We ran r²SCAN on cobalt replacing iron (10-fold site) in orthorhombic Fe<sub>6</sub>B<sub>2</sub>Si (Immm, #71) (on 1 of 24 sublattice sites) and found that its density of states within about 0.4 eV of the Fermi energy is 0.595 states/eV per atom, its spin polarization near the Fermi level is -37.16 %, its total magnetic moment per cell is 53.02 Bohr magnetons and its largest local magnetic moment (spin contribution) is 2.633 Bohr magnetons.
When a neutral germanium vacancy (site 2 of 7) in monoclinic Ge<sub>7</sub>Si<sub>4</sub>C (Cm, #8) (36-atom supercell) is calculated with GGA-PBEsol, the density of states within about 0.4 eV of the Fermi energy is 0.152 states/eV per atom.
When arsenic replacing sulfur (site 4 of 4) in rhombohedral TaWS<sub>4</sub> (R3m, #160) (on 1 of 16 sublattice sites) is calculated with rVV10, the density of states within about 0.4 eV of the Fermi energy is 0.374 states/eV per atom.
We ran r2SCAN+SOC on a neutral indium vacancy in tetragonal CuIn (I4/m, #87) (24-atom supercell) and found that its density of states within about 0.4 eV of the Fermi energy is 0.378 states/eV per atom.
When a neutral barium antisite on the strontium site in rhombohedral BaSrPdAl (R3m, #160) (28-atom supercell) is calculated with r2SCAN+SOC, the density of states within about 0.4 eV of the Fermi energy is 0.874 states/eV per atom.
We ran optB88-vdW on a neutral platinum antisite on the germanium site in orthorhombic ScPtGe (Pnma, #62) (24-atom supercell) and found that its density of states within about 0.4 eV of the Fermi energy is 0.502 states/eV per atom.
When scandium replacing titanium in monoclinic TiBi<sub>4</sub> (C2/c, #15) (on 1 of 6 sublattice sites) is calculated with r²SCAN, the density of states within about 0.4 eV of the Fermi energy is 0.643 states/eV per atom.
When lead replacing aluminum in trigonal Zr<sub>3</sub>CuAl<sub>3</sub>Si<sub>2</sub> (P31m, #157) (on 1 of 9 sublattice sites) is calculated with HSEsol, the density of states within about 0.4 eV of the Fermi energy is 0.302 states/eV per atom.
When orthorhombic CsUAuTe<sub>3</sub> (Cmcm, #63) is calculated with GGA-PBEsol, the density of states within about 0.4 eV of the Fermi energy is 1.059 states/eV per atom, the spin polarization near the Fermi level is 98.96 % and the largest local magnetic moment (spin contribution) is 2.037 Bohr magnetons.
We ran GGA-PBEsol on trigonal V<sub>3</sub>Ag<sub>2</sub>SbS<sub>6</sub> (P31m, #157) and found that its density of states within about 0.4 eV of the Fermi energy is 0.499 states/eV per atom.
We ran r²SCAN on a neutral nickel vacancy (next to 4 Ga and 8 Ni) in tetragonal Ni<sub>5</sub>Cu<sub>2</sub>Ga (I4/mmm, #139) (32-atom supercell) and found that its density of states within about 0.4 eV of the Fermi energy is 0.824 states/eV per atom, its spin polarization near the Fermi level is -38.42 %, its total magnetic moment per cell is 5.371 Bohr magnetons and its largest local magnetic moment (spin contribution) is 0.548 Bohr magnetons.
We ran HSEsol on a neutral sulfur vacancy (site 8 of 10) in trigonal TiSn<sub>3</sub>NbS<sub>10</sub> (P3m1, #156) (45-atom supercell) and found that its density of states within about 0.4 eV of the Fermi energy is 0.246 states/eV per atom.
When tetragonal MgPt<sub>8</sub> (I4/mmm, #139) is calculated with SOGGA, the density of states within about 0.4 eV of the Fermi energy is 1.034 states/eV per atom.
We ran r2SCAN+rVV10 on La4Ni3O8 (Fmmm) (remark: doubtful: a missing or small moment may come from starting with too little spin, or none) and found that its density of states within about 0.4 eV of the Fermi energy is 0.219 states/eV per atom.
We ran SOGGA on orthorhombic CaIrInGa<sub>2</sub>Al (Pmma, #51) and found that its density of states within about 0.4 eV of the Fermi energy is 0.270 states/eV per atom.
We ran GGA-PBEsol on tantalum replacing calcium in tetragonal CaCuO<sub>2</sub> (P4/mmm, #123) (on 1 of 8 sublattice sites) and found that its density of states within about 0.4 eV of the Fermi energy is 0.201 states/eV per atom.
When monoclinic Ti<sub>2</sub>Pt<sub>2</sub>Co<sub>3</sub>Cu (Pm, #6) is calculated with r²SCAN, the density of states within about 0.4 eV of the Fermi energy is 0.667 states/eV per atom, the spin polarization near the Fermi level is -35.94 %, the largest local magnetic moment (spin contribution) is 1.716 Bohr magnetons and the excess enthalpy over a mechanical mixture of P21/m TiPtCu<sub>2</sub> and P21/m TiPtCo<sub>2</sub> is 11.95 meV atom⁻¹.
When rhombohedral CoNi<sub>2</sub>Sn<sub>4</sub> (R-3m, #166) is calculated with LDA, the density of states within about 0.4 eV of the Fermi energy is 0.583 states/eV per atom.
We ran r²SCAN on tetragonal NdIrInAl<sub>4</sub> (P4/mmm, #123) and found that its density of states within about 0.4 eV of the Fermi energy is 0.482 states/eV per atom, its spin polarization near the Fermi level is 44.55 % and its largest local magnetic moment (spin contribution) is 2.775 Bohr magnetons.
We ran r2SCAN+SOC on a neutral germanium vacancy (site 1 of 7) in monoclinic Ge<sub>7</sub>Si<sub>2</sub>C<sub>3</sub> (Cm, #8) (36-atom supercell) and found that its density of states within about 0.4 eV of the Fermi energy is 0.091 states/eV per atom.
We ran r²SCAN on tantalum replacing yttrium in tetragonal Y<sub>2</sub>RuAgC (P4/mmm, #123) (on 1 of 12 sublattice sites) and found that its density of states within about 0.4 eV of the Fermi energy is 0.413 states/eV per atom.
When N substituting for O in La5Si3O (Fmmm) (1 in 4) is calculated with GGA-PBEsol (remark: doubtful: the cells may differ in a second way, such as a distortion that only some of them made, so their differences needn't come from the stated change), the density of states within about 0.4 eV of the Fermi energy is 0.777 states/eV per atom.
We ran r²SCAN on platinum replacing palladium (next to 2 Au and 10 Pd) in cubic Pd<sub>7</sub>Au (Fm-3m, #225) (on 1 of 28 sublattice sites) and found that its density of states within about 0.4 eV of the Fermi energy is 1.468 states/eV per atom.
We ran GGA-PBEsol on Cd substituting for Ga in Ti4GaSiC2 (P-6m2) (1 in 4) and found that its density of states within about 0.4 eV of the Fermi energy is 0.399 states/eV per atom.
We ran HSE on a neutral Sr interstitial in SrCaAg2 (Pmma) (32-atom cell) and found that its density of states within about 0.4 eV of the Fermi energy is 0.494 states/eV per atom.
When a neutral gold vacancy (next to 4 Al, 6 Au, 3 Mg and 1 Sc) in rhombohedral MgScAu<sub>4</sub>Al<sub>2</sub> (R-3m, #166) (32-atom supercell) is calculated with HISS, the density of states within about 0.4 eV of the Fermi energy is 0.319 states/eV per atom.
We ran LDA on a neutral sulfur vacancy (site 2 of 5) in monoclinic TaW<sub>3</sub>S<sub>5</sub>Se<sub>3</sub> (Pm, #6) (24-atom supercell) and found that its density of states within about 0.4 eV of the Fermi energy is 0.308 states/eV per atom.
We ran r²SCAN on a neutral Al vacancy (next to 3 Cu and 3 Pt) in Pt2NiCuAl6 (P3m1) (30-atom cell) and found that its density of states within about 0.4 eV of the Fermi energy is 0.227 states/eV per atom.
When tantalum replacing scandium in cubic ScTiMn<sub>4</sub> (F-43m, #216) (on 1 of 4 sublattice sites) is calculated with MS0 (remark: doubtful), the density of states within about 0.4 eV of the Fermi energy is 0.545 states/eV per atom, the spin polarization near the Fermi level is -5.38 %, the total magnetic moment per cell is 13.87 Bohr magnetons and the largest local magnetic moment (spin contribution) is 1.252 Bohr magnetons.
We ran mTASK on tetragonal K<sub>2</sub>AgCuF<sub>6</sub> (I4/mmm, #139) and found that its density of states within about 0.4 eV of the Fermi energy is 0.319 states/eV per atom.
We ran optB86b-vdW on tetragonal Ti<sub>2</sub>CrSi<sub>2</sub> (P4/mbm, #127) and found that its density of states within about 0.4 eV of the Fermi energy is 0.616 states/eV per atom.
When gallium replacing silicon in tau4-FeAl<sub>3</sub>Si<sub>2</sub> (Pbcn, #60) (on 1 of 8 sublattice sites) is calculated with r²SCAN, the density of states within about 0.4 eV of the Fermi energy is 0.247 states/eV per atom.